Calculated properties

We ran r²SCAN+rVV10 on free-standing defect-free h-BN monolayer with one Ti adatom, at 2% biaxial tensile strain (remark: this method missed its lab check) and found that its binding energy at the most stable site, relative to the free atom (positive = bound) is 0.94 eV, its penetration transition-state energy vs. free atom is 3.97 eV, its lowest-energy-site energy with respect to bulk titanium is 3.94 eV and its transition-state energy of through-layer migration, bulk titanium as reference is 8.84 eV.

We ran r²SCAN+rVV10 on one V atom on free-standing graphene with a trivacancy (remark: this method missed its lab check) and found that its binding energy at the most stable site, relative to the free atom (positive = bound) is 7.50 eV, its lowest-energy-site energy with respect to bulk vanadium is -2.59 eV and its energy of the most strongly bound site measured from the adatom state on the pristine sheet is -6.42 eV.

We ran RPBE on rescaled r²SCAN geometries on the Ti-O pair (Ti on Cu's site and interstitial O) in Cu (Fm-3m) (108-site supercell) (remark: not checked against measurements) and found that its binding energy of the lowest-energy configuration found (positive = attractive) is 1.313 eV.

When one Li atom on free-standing monolayer 1H-MoSe2 with two Se vacancies, one in each face and as close as they can be is calculated with rev-vdW-DF2 on r²SCAN+rVV10 geometries (remark: the same calculation in r2SCAN+rVV10 missed its lab check), the binding energy at the most stable site, relative to the free atom (positive = bound) is 2.25 eV, the penetration transition-state energy vs. free atom is 1.73 eV, the energy of the most strongly bound site measured from the adatom state on the pristine sheet is -0.85 eV and the energy relative to an adatom on the pristine sheet at the transition state for passing through is 3.13 eV.

When single Cd atom on freestanding 1H-phase WSe2 monolayer with two Se vacancies on opposite faces at nearest sites is calculated with RPBE on r²SCAN+rVV10 geometries (remark: the same calculation in r2SCAN+rVV10 missed its lab check), the binding energy at the most stable site, relative to the free atom (positive = bound) is -0.18 eV, the penetration transition-state energy vs. free atom is 3.96 eV, the energy of the most strongly bound site measured from the adatom state on the pristine sheet is 0.04 eV and the energy relative to an adatom on the pristine sheet at the transition state for passing through is 3.81 eV.

We ran rev-vdW-DF2 on r²SCAN+rVV10 geometries on one W atom on free-standing graphene with a single C vacancy under 2% biaxial tensile strain (remark: the same calculation in r2SCAN+rVV10 missed its lab check) and found that its binding energy at the most stable site, relative to the free atom (positive = bound) is 9.42 eV, its penetration transition-state energy vs. free atom is -5.70 eV, its energy of the most strongly bound site measured from the adatom state on the pristine sheet is -8.61 eV and its energy relative to an adatom on the pristine sheet at the transition state for passing through is -4.89 eV.

When a single Co atom on unsupported monolayer hexagonal BN with a six-atom ring hole passivated by 6 H, one per rim atom is calculated with rev-vdW-DF2 on r²SCAN+rVV10 geometries (remark: the same calculation in r2SCAN+rVV10 missed its lab check), the binding energy at the most stable site, relative to the free atom (positive = bound) is 0.73 eV, the penetration transition-state energy vs. free atom is -0.83 eV, the energy of the most strongly bound site measured from the adatom state on the pristine sheet is -0.17 eV and the energy relative to an adatom on the pristine sheet at the transition state for passing through is -0.27 eV.

When a single S atom on a pristine freestanding 1H-WS2 monolayer is calculated with RPBE-D3(0) on r²SCAN+rVV10 geometries (remark: barely checked against measurements), the binding energy at the most stable site (relative to the free atom, positive if bound) is 1.86 eV.

When Sn adatom on free-standing DV-graphene with 4 rim C atoms exchanged for N is calculated with r²SCAN+rVV10 (remark: this method missed its lab check), the binding energy at the most stable site, relative to the free atom (positive = bound) is 5.36 eV, the penetration transition-state energy vs. free atom is -2.05 eV, the lowest-energy-site energy with respect to bulk tin is -1.97 eV, the transition-state energy of through-layer migration, bulk tin as reference is 1.34 eV, the energy of the most strongly bound site measured from the adatom state on the pristine sheet is -4.90 eV and the energy relative to an adatom on the pristine sheet at the transition state for passing through is -1.59 eV.

We ran RPBE on r²SCAN+rVV10 geometries on single Re atom on freestanding 1H-phase MoS2 monolayer with two S vacancies on opposite faces at nearest sites (remark: the same calculation in r2SCAN+rVV10 missed its lab check; a second code binds it more weakly) and found that its binding energy at the most stable site, relative to the free atom (positive = bound) is 3.47 eV and its penetration transition-state energy vs. free atom is -1.04 eV.

When lone Sc atom on a substrate-free pristine hexagonal bilayer SiO2 membrane is calculated with r²SCAN+rVV10 (remark: this method missed its lab check), the binding energy at the most stable site, relative to the free atom (positive = bound) is 0.49 eV, the penetration transition-state energy vs. free atom is 0.65 eV, the lowest-energy-site energy with respect to bulk scandium is 3.71 eV and the transition-state energy of through-layer migration, bulk scandium as reference is 4.85 eV.

When one Sn atom on a substrate-free 1T-ZrS2 single layer with an isolated S vacancy in the upper atomic plane of S is calculated with rev-vdW-DF2 on r²SCAN+rVV10 geometries (remark: the same calculation in r2SCAN+rVV10 missed its lab check), the binding energy at the most stable site, relative to the free atom (positive = bound) is 3.05 eV, the penetration transition-state energy vs. free atom is 0.14 eV, the energy of the most strongly bound site measured from the adatom state on the pristine sheet is -0.38 eV and the energy relative to an adatom on the pristine sheet at the transition state for passing through is 2.82 eV.

When one Li atom on free-standing pristine graphene, at 6% biaxial tension is calculated with RPBE on r²SCAN+rVV10 geometries (remark: the same calculation in r2SCAN+rVV10 missed its lab check), the binding energy at the most stable site, relative to the free atom (positive = bound) is 1.57 eV and the penetration transition-state energy vs. free atom is 3.60 eV.

When the N-O interstitial pair in rhodium metal (Fm-3m) (108-site supercell, pair separation 2.30 Å, 1 common host neighbor, N coordinated by 4 Rh and O by 4 Rh) is calculated with RPBE on rescaled r²SCAN geometries (remark: not checked against measurements), the E_bind (> 0 attractive, < 0 repulsive) is -0.949 eV.

When single Pt atom on freestanding pristine monolayer 1T-PtS2 is calculated with RPBE on r²SCAN+rVV10 geometries (remark: the same calculation in r2SCAN+rVV10 missed its lab check), the binding energy at the most stable site, relative to the free atom (positive = bound) is 2.52 eV and the penetration transition-state energy vs. free atom is 0.66 eV.

When Mg adatom on free-standing DV-graphene with 4 rim C atoms exchanged for N is calculated with r²SCAN+rVV10 (remark: this method missed its lab check), the binding energy at the most stable site, relative to the free atom (positive = bound) is 6.11 eV, the lowest-energy-site energy with respect to bulk magnesium is -4.30 eV and the energy of the most strongly bound site measured from the adatom state on the pristine sheet is -5.97 eV.

When single Cr atom on bicrystalline freestanding monolayer h-BN, 21.8° tilt boundary, 5-7 ring structure with N-N bonds is calculated with r²SCAN+rVV10 (remark: this method missed its lab check), the binding energy at the most stable site, relative to the free atom (positive = bound) is 1.75 eV, the penetration transition-state energy vs. free atom is 0.80 eV, the lowest-energy-site energy with respect to bulk chromium is 2.00 eV, the transition-state energy of through-layer migration, bulk chromium as reference is 4.55 eV, the energy of the most strongly bound site measured from the adatom state on the pristine sheet is -1.49 eV and the energy relative to an adatom on the pristine sheet at the transition state for passing through is 1.06 eV.

We ran PBEsol on rescaled r²SCAN geometries on the H_i-S_Al defect pair (S off-center) in aluminum (Fm-3m) (supercell size: 108 sites) (remark: not checked against measurements; takes r2SCAN's k-mesh correction, which is too large for this functional; may include binding to the vacancy beside S) and found that its binding energy of the lowest-energy configuration found (positive = attractive) is 0.292 eV.

When single Al atom on freestanding pristine graphene is calculated with r²SCAN+rVV10 (remark: this method missed its lab check; may not be converged), the binding energy at the most stable site, relative to the free atom (positive = bound) is 1.07 eV, the penetration transition-state energy vs. free atom is 7.43 eV, the lowest-energy-site energy with respect to bulk aluminum is 2.66 eV and the transition-state energy of through-layer migration, bulk aluminum as reference is 11.16 eV.

When one Cu atom on suspended single-layer 1H-WSe2 containing one W vacancy is calculated with rev-vdW-DF2 on r²SCAN+rVV10 geometries (remark: the same calculation in r2SCAN+rVV10 missed its lab check), the binding energy at the most stable site, relative to the free atom (positive = bound) is 4.28 eV, the penetration transition-state energy vs. free atom is -4.10 eV, the energy of the most strongly bound site measured from the adatom state on the pristine sheet is -3.29 eV and the energy relative to an adatom on the pristine sheet at the transition state for passing through is -3.11 eV.

When one Cs atom on free-standing monolayer 1H-MoS2 with a vacancy of one Mo and three of its S neighbours (cut from the upper face) is calculated with rev-vdW-DF2 on r²SCAN+rVV10 geometries (remark: the same calculation in r2SCAN+rVV10 missed its lab check), the binding energy at the most stable site, relative to the free atom (positive = bound) is 2.97 eV, the penetration transition-state energy vs. free atom is 2.13 eV, the energy of the most strongly bound site measured from the adatom state on the pristine sheet is -1.13 eV and the energy relative to an adatom on the pristine sheet at the transition state for passing through is 3.97 eV.

We ran PBEsol on rescaled r²SCAN geometries on the H-O interstitial pair in copper dialuminide (I4/mcm) (solutes separated by 2.90 Å in a θ-phase supercell of 96 sites, no host atom adjacent to both, 2 Al next to H and 4 Al next to O) (remark: not checked against measurements) and found that its E_bind (> 0 attractive, < 0 repulsive) is 0.085 eV.

When the O-O pair (interstitial O) in Ru (P63/mmc) (96-site supercell) is calculated with PBEsol on rescaled r²SCAN geometries (remark: not checked against measurements; the interaction reaches far, so further shells and periodic images may matter), the binding energy of the lowest-energy configuration found (positive = attractive) is 0.418 eV.

When single V atom on bicrystalline freestanding monolayer h-BN, 21.8° tilt boundary, 5-7 ring structure with B-B bonds is calculated with rev-vdW-DF2 on r²SCAN+rVV10 geometries (remark: the same calculation in r2SCAN+rVV10 missed its lab check), the binding energy at the most stable site, relative to the free atom (positive = bound) is 1.33 eV, the penetration transition-state energy vs. free atom is 0.33 eV, the energy of the most strongly bound site measured from the adatom state on the pristine sheet is -0.56 eV and the energy relative to an adatom on the pristine sheet at the transition state for passing through is 1.10 eV.

When single Li adatom on a free-standing pristine GaSe monolayer is calculated with rev-vdW-DF2 on r²SCAN+rVV10 geometries (remark: the same calculation in r2SCAN+rVV10 missed its lab check; may not be converged), the binding energy at the most stable site, relative to the free atom (positive = bound) is 1.21 eV and the penetration transition-state energy vs. free atom is -0.09 eV.

When one N atom on free-standing pristine monolayer h-BN is calculated with r²SCAN+rVV10 (remark: barely checked against measurements), the binding energy at the most stable site (relative to the free atom, positive if bound) is 0.18 eV and the energy relative to ½ N2 (at its deepest site) is 4.60 eV.

When single Sb atom on freestanding 1H-phase MoSe2 monolayer with two Se vacancies on opposite faces at nearest sites is calculated with r²SCAN+rVV10 (remark: this method missed its lab check), the binding energy at the most stable site, relative to the free atom (positive = bound) is 2.98 eV, the penetration transition-state energy vs. free atom is -0.88 eV, the lowest-energy-site energy with respect to bulk antimony is -0.18 eV, the transition-state energy of through-layer migration, bulk antimony as reference is 1.91 eV, the energy of the most strongly bound site measured from the adatom state on the pristine sheet is -2.69 eV and the energy relative to an adatom on the pristine sheet at the transition state for passing through is -0.59 eV.

When single Nb atom on freestanding pristine monolayer 1H-WS2 is calculated with rev-vdW-DF2 on r²SCAN+rVV10 geometries (remark: the same calculation in r2SCAN+rVV10 missed its lab check; a lower state that displaces an atom of the sheet isn't counted), the binding energy at the most stable site, relative to the free atom (positive = bound) is 2.42 eV.

We ran rev-vdW-DF2 on isolated Cu atom on defective free-standing ML 1H-NbS2 (one V_S, upper S sublayer) (remark: the same calculation in r2SCAN+rVV10 missed its lab check) and found that its binding energy at the most stable site, relative to the free atom (positive = bound) is 2.98 eV, its penetration transition-state energy vs. free atom is -0.74 eV, its lowest-energy-site energy with respect to bulk copper is 0.62 eV, its transition-state energy of through-layer migration, bulk copper as reference is 2.86 eV, its energy of the most strongly bound site measured from the adatom state on the pristine sheet is 0.32 eV and its energy relative to an adatom on the pristine sheet at the transition state for passing through is 2.56 eV.

We ran RPBE on r²SCAN+rVV10 geometries on one Au atom on free-standing monolayer 1H-MoS2 with three empty S columns about one ring (remark: the same calculation in r2SCAN+rVV10 missed its lab check) and found that its binding energy at the most stable site, relative to the free atom (positive = bound) is 3.06 eV, its penetration transition-state energy vs. free atom is -1.12 eV, its energy of the most strongly bound site measured from the adatom state on the pristine sheet is -2.73 eV and its energy relative to an adatom on the pristine sheet at the transition state for passing through is -0.79 eV.

When single Ni atom on freestanding pristine monolayer 1H-MoSe2 is calculated with r²SCAN+rVV10 (remark: this method missed its lab check), the binding energy at the most stable site, relative to the free atom (positive = bound) is 2.85 eV, the penetration transition-state energy vs. free atom is -1.42 eV, the lowest-energy-site energy with respect to bulk nickel is 2.00 eV and the transition-state energy of through-layer migration, bulk nickel as reference is 3.43 eV.

When one Ru atom on suspended single-layer h-BN with a double vacancy is calculated with r²SCAN+rVV10 (remark: this method missed its lab check), the binding energy at the most stable site, relative to the free atom (positive = bound) is 8.28 eV, the lowest-energy-site energy with respect to bulk ruthenium is -1.61 eV and the energy of the most strongly bound site measured from the adatom state on the pristine sheet is -7.39 eV.